At the LDA level, InGaPBi (space group Cc, no. 9) shows a ΔHf of -0.12 eV per atom.

At the rVV10 level, Sn2TeSe4S2 (space group C2, no. 5) shows a G_VRH of 15.51 GPa, a Hill-averaged Young's modulus of 40.12 GPa, a maximum zone-centre phonon frequency ω_max of the modelled cell of 262.7 cm-1, an energy of mixing ΔE_mix (reference states: Sn2TeS6 and Sn2TeSe6, both in space group P-31m) of 3.069 meV atom⁻¹ and a Poisson's ratio (Voigt–Reuss–Hill average) of 0.293.

At the r2SCAN level, ThSrBr6 (space group R-3, no. 148) ((0001) biaxial strain, ε = +1%) shows an energy difference ΔE with respect to the unstrained lattice of 0.382 meV atom⁻¹ and an average in-plane stress (tensile positive) of 0.155 GPa.

At the r2SCAN+D3(BJ) level, pyrite-type SiN2 (-2% uniaxial deformation along [111]) shows a static dielectric constant of 10.2.

At the r2SCAN level, In2Al2PAs3 (space group P3m1) shows a cell parameter a of 4.115 Å, a length of lattice vector c of 13.60 Å, a ρ_calc of 4.490 g/cm³ and an average nearest-neighbour interatomic distance of 2.491 Å.

According to PBEsol, Nb2Cd3O8 (space group C2/m, no. 12) has an effective mass of electrons of 0.67 m0.

According to TPSS, NiYSb (space group P63/mmc, no. 194) (lattice fixed to that of YNiAs) has a net magnetization of 0.00 μB per atom.

According to PBEsol, AgYS2 (space group P212121, no. 19) has an incompressibility of 71 GPa.

According to PET-OMat-S (machine-learned potential), YCaTeSe (space group R3m, no. 160) has a lowest optical phonon frequency at Γ (imaginary shown as negative) of 116.3 cm-1.

At the GFN1-xTB (tight binding) level, V4WC4 (space group I4/m) shows an incompressibility of 210 GPa.

At the PBEsol level, TiYP2 (space group R-3m, no. 166) shows a mean ρ0 × λ over crystal directions of 13.79 10⁻¹⁶ Ω m², a bulk resistivity × MFP, basal plane of 14.94 10⁻¹⁶ Ω m², a ρ0 × λ (∥ c) of 11.94 10⁻¹⁶ Ω m², a Poisson's ratio (Voigt–Reuss–Hill average) of 0.245, a longitudinal acoustic velocity (polycrystalline average) of 6.823 km/s and a vt (polycrystal) of 3.966 km/s.

At the TASK level, InScK2O4 (space group P2/m, no. 10) (lattice fixed to that of K2TlInO4) shows a calculated band-gap energy of 4.28 eV.

According to PET-MAD-S 1.6 (machine-learned potential), InNaF2Cl2 (space group P4/mmm, no. 123) has a lowest optical phonon frequency at Γ (imaginary shown as negative) of -65.16 cm-1.

At the PET-MAD-S 1.6 (machine-learned potential) level, KIF2 (space group P63/mmc, no. 194) ((10-10) biaxial strain, ε = -1.5%) (remark: without LO-TO splitting) shows a highest phonon wavenumber at q = 0 (without LO–TO splitting) of 489 cm-1.

At the r2SCAN-L level, zinc silicate (Zn2SiO4) (space group Cmmm, no. 65) shows an effective mass of electrons of 0.27 m0.

According to PBEsol, Al4PAs2Sb (space group P-42m, no. 111) (+1.2% uniaxial deformation along [110]) has a calculated band-gap energy of 0.48 eV.

According to MS-B86bl, TiNbCr4 (space group F-43m) has a volume of 13.4 A^3/atom.

According to PBEsol, Cu2NiAl (space group Pmm2, no. 25) has an incompressibility of 167 GPa.

According to HSE06+D3(BJ), TiZr2S2Se4 (space group C2/m) (+2.25% biaxial strain in the (010) plane) has a calculated smallest valence-to-conduction band gap at the same k-point of 0.902 eV.

According to HSE06, B19 VPt (space group Pmma) (remark: doubtful: it includes the strain energy of another functional's geometry) has a ΔHf of -0.61 eV per atom.

At the MACE-MPA-0 (machine-learned potential) level, LaAu2Zn2B (space group P4/mmm) shows a lowest optical phonon frequency at Γ (imaginary shown as negative) of -49.72 cm-1.

At the PET-MAD-S 1.6 (machine-learned potential) level, SnAu3CuSc (space group R3m, no. 160) shows a ΔHf of -0.30 eV per atom.

According to HSE06, P2O2Te (space group I4/mmm, no. 139) has a calculated band-gap energy of 0.00 eV.

According to HSE06+BSE, orthorhombic zinc silicon nitride has a refractive index n at 589 nm with electron-hole interaction of 2.295. Measurements on ZnSiN2 (Pna21) find a refractive index of 2.205 (film, at 676.4 nm, along c, TE max guided mode, assumed to be n_z).

At the vdW-DF3-opt2 level, SnGa2Sr3Si (space group Imm2, no. 44) shows a volume of 28.3 A^3/atom.

At the MACE-MPA-0 (machine-learned potential) level, CdZnGe2Bi4 (space group I-4, no. 82) ((001) in-plane biaxial strain of -4.5%, no out-of-plane cell relaxation) (remark: without LO-TO splitting) shows a highest phonon wavenumber at q = 0 (without LO–TO splitting) of 197 cm-1.

At the r2SCAN level, HfO2 (space group Pca21) shows a lowest optical phonon frequency at Γ (imaginary shown as negative) of 122.0 cm-1, an average lattice thermal conductivity at room temperature of 11.41 W/(m·K) and an isotopically pure lattice thermal conductivity κ_pure at room temperature, averaged over x, y and z of 11.45 W/(m·K). Experiment gives HfO2 (phase not stated) a thermal conductivity of 1.14 W/(m K) (298 to 698 K).

According to HSE06, Ag2Zn (space group I4/mmm) (+2.4% biaxial strain in the (100) plane, other dimensions held) (remark: without LO-TO splitting) has a highest phonon wavenumber at q = 0 (without LO–TO splitting) of 140 cm-1.

At the PBEsol level, TiHf3C2Si2 (space group P3m1, no. 156) shows a ΔHf of -0.85 eV per atom.

According to HLE16, Cu2CaSiO4 (space group I-42m, no. 121) has a direction-averaged optical dielectric constant of 3.323 and a direction-averaged n(0) of 1.823.

At the HSE06+D3(BJ) level, TaHfSe4 (space group P2/m) shows a DOS near EF (about ±0.4 eV) of 0.289 states/eV per atom.

At the GAM level, Zr2SSe2Te (space group Cm) (remark: doubtful: it includes the strain energy of another functional's geometry) shows a ΔHf of -0.82 eV per atom.